Compound & Space group & System & Method & Remark & Result \\
\hline
tetragonal dititanium nitride (Ti$_2$N) & P4$_2$/mnm, tetragonal & Mo replacing Ti & PBEsol on r²SCAN geometries & not checked against measurements & dissolution energy of Mo with elemental bulk Mo and Ti as reference states 1.25 eV \\
bare molybdenum(110) & - & reaction Hf(NMe2)4 → C8H23HfN4* + H* (by C-H scission; Hf(NMe2)4 = tetrakis(dimethylamido)hafnium) at a full inhibitor layer of 3-hexyne (bound by hexyne → C6H9* + ½ H2; 3.3 per nm²), less one molecule per cell,, surface cell area 1.54 nm², p = 10 Pa & transition-state theory on optB88-vdW//r²SCAN+rVV10 & not checked against measurements; with estimated vibrations & Arrhenius activation energy of the surface reaction starting from the adsorbed state at 250 °C 0.62 eV; log k (base 10, k in s⁻¹) for the surface reaction from the adsorbed state at 250 °C 3.2; log k$_b$ (base 10, backward reaction, s⁻¹) at 250 °C 4.2; log10 of the reactive sticking coefficient at 250 °C -7.1 \\
sapphire (aluminium oxide) & - & Fe at an interstitial site, charge 0, spin 1, about S6 symmetry, nucleus: Al with 6 O at 1.84 to 1.98 Å, 3.68 Å from the atom with the most spin, mean of 6 alike & HSE06 & the isotropic part lacks core polarization & smallest-magnitude principal component of A(²⁷Al) 1.08 MHz; intermediate-magnitude principal component of A(²⁷Al) 1.32 MHz; largest-magnitude principal value of the ²⁷Al hyperfine tensor 2.53 MHz \\
clean NiSi(010) surface (indexed in Pnma with b as the shortest axis) & - & S atom (bonded to C, and to Si and Ni of the surface) of intact adsorbed COS, coverage 0.89 × 10¹⁴ cm⁻² & PBEsol ΔSCF on r²SCAN+rVV10 geometries & not checked against measurements; the thin slab distorts; the surface is metastable, as it has a lower form & S 2p3/2 binding energy shift relative to S bonded to C in gas-phase COS (work function of the adsorbate-free surface added) -3.55 eV \\
amorphous indium gallium zinc oxide with an atomic ratio of In:Ga:Zn = 3:1:1 & - & O atom (bonded to 2 In and 1 Zn; 3.41 Å from the defect) at interstitial H (charge -1; as a hydroxyl; nearest metals In at 2.7 Å, In at 2.7 Å, In at 2.9 Å, In at 3.0 Å and Ga at 3.0 Å) & r²SCAN & such values missed their lab check; a learned potential made the glass; metals trap two of the electrons, and in HSE06 such forms are almost never as stable as charge +1 & ¹⁷O quadrupole coupling C_Q (eQV_zz/h) 3.62 MHz; asymmetry parameter of the nuclear quadrupole interaction 0.78 \\
[VO$_2$(H$_2$PO$_4$)(H$_2$O)$_3$] in aqueous solution & - & distorted octahedral, singlet, ligand bound by 1 phosphoryl O, protonated at phosphoryl O ×2; ligand, in any protonation state: phosphate & B3LYP-D4/C-PCM with no outer waters & - & maximum harmonic frequency ω$_{max}$ 3835 cm-1 \\
amorphous InGaZnO4 of low density (4.75 g/cm³) & - & O atom (neighbours Zn at 1.91 Å (which has 4 O), Zn at 1.96 Å (4 O), In at 2.09 Å (5 O)), defect-free, quenched sample 2, 1 eV broadening, energy scale calibrated to ZnO's measured peak & r²SCAN with half a core hole & not checked against measurements; a learned potential made the glass & X-ray absorption cross section at the single peak of the oxygen K edge 1.05 Mb \\
monoclinic ZrO2 & P21/c & Pt on Zr's site, charge -2 & r²SCAN & - & Bader charge of one Zr atom 4.6 Å from the defect center 2.64 e \\